Simulation summary

Formula	Case	Theory	Remark	Result
splitting of the silicon model compound SiF3-SiH2SiH3 at the Si-Si bond by the HF2⁻ anion in water	associative attack at 1 molar etchant, with 3 more water molecules included explicitly	ωB97M-V/SMD//B3LYP-D4	this method missed its lab check	Gibbs free energy of the reactant complex relative to the separated reactants at 25 °C 16.7 kJ mol⁻¹; ΔG for forming the first intermediate, an adduct, from the separate reactants at 25 °C -16.8 kJ mol⁻¹; Gibbs energy change from the separated reactants to transition state 2 (formation of the Si–F bond accompanied by hydrogen transfer) at 25 °C 2.0 kJ mol⁻¹; ΔG of the second intermediate vs. separated reactants (adduct, 25 °C) -12.7 kJ mol⁻¹; Gibbs energy of the third transition state relative to the separated reactants (Si-Si breaks and H transfer, 25 °C) 35.4 kJ/mol; Gibbs free energy change from the separated reactants to the product complex at 25 °C -155.1 kJ mol⁻¹
SnF3-NHSn(OH)3 + H2O2 reaction (aq, Sn–N cleavage, O–O retained, cluster model of oxidized Sn nitride surface)	3 additional explicit waters, etchant concentration 1 mol/L, via initial coordination of the entering group to the metal	r²SCAN-D4/SMD//B3LYP-D4	this method missed its lab check; includes the metal's uptake of water; the metal may hold too few waters; forms with a further bridge, which can be much lower, were left out	Gibbs free energy of the reactant complex relative to the separated reactants at 25 °C -181.5 kJ mol⁻¹; G_rel of the 1st TS (forming Sn–O bond, 25 °C, zero at separated reactants) -141.2 kJ mol⁻¹; free-energy difference at 25 °C (first intermediate, with the bond intact and a non-water entering group attached to the metal, minus separated reactants) -187.4 kJ mol⁻¹; ΔG‡(TS2, H transfer) measured from the separated reactants at 25 °C -175.0 kJ mol⁻¹; free energy of intermediate 2, with the bond unbroken and a new non-aqua ligand on the metal centre, relative to the isolated reactants at 25 °C -185.5 kJ mol⁻¹; Gibbs energy ΔG of the Sn–N bond-breaking transition state TS3 at 25 °C referenced to infinitely separated reactants -104.7 kJ mol⁻¹
Si-O bond breaking by F⁻(aq) in SiO2 modeled as a Si(OH)2F-OSi(OH)3 cluster	associative attack at 1 molar etchant, with 4 more water molecules included explicitly	PBE0-D3(BJ)/SMD//B3LYP-D4	this method missed its lab check	Gibbs free energy of the reactant complex relative to the separated reactants at 25 °C -21.4 kJ mol⁻¹; G_rel of the 1st TS (forming Si–F bond, 25 °C, zero at separated reactants) 12.2 kJ mol⁻¹; Gibbs free energy change for forming the intermediate adduct from the separated reactants at 25 °C -12.6 kJ mol⁻¹; Gibbs energy at 25 °C of the second transition state, where the silicon–oxygen bond breaks, referenced to infinitely separated reactants 44.3 kJ mol⁻¹; Gibbs free energy change from the separated reactants to the product complex at 25 °C -3.2 kJ mol⁻¹
the aqueous cleavage of the Si-O bond of Si(OH)3-OSi(OH)3 (a cluster model of SiO2) by HF	6 further explicit waters, etchant at 1 mol/L, associative path	r²SCAN-D4/SMD//B3LYP-D4	this method missed its lab check	Gibbs free energy of the reactant complex relative to the separated reactants at 25 °C -5.3 kJ mol⁻¹; G_rel of the 1st TS (forming Si–F bond, 25 °C, zero at separated reactants) 32.1 kJ mol⁻¹; ΔG for forming the first intermediate, an adduct, from the separate reactants at 25 °C 14.9 kJ mol⁻¹; ΔG‡(TS2, H transfer) measured from the separated reactants at 25 °C 21.2 kJ mol⁻¹; ΔG of the second intermediate vs. separated reactants (adduct, 25 °C) 24.1 kJ mol⁻¹; Gibbs energy ΔG of the Si–O bond-breaking transition state TS3 at 25 °C referenced to infinitely separated reactants 29.7 kJ mol⁻¹